According to hybrid DFT (HSE06), Y on Al's site next to interstitial N in wurtzite AlN (P63mc) (charge +2, spin 1/2, about C1 symmetry, nucleus: N with 4 Al at 1.82 to 1.91 Å, 3.33 Å from the atom with the most spin) has a smallest-magnitude principal value of the ¹⁴N hyperfine tensor of 3.69 MHz, a ¹⁴N A-tensor eigenvalue of intermediate magnitude of 3.72 MHz, a largest-magnitude principal value of the ¹⁴N hyperfine tensor of 8.55 MHz and a core contribution to A<sub>iso</sub>(¹⁴N) of -1.42 MHz.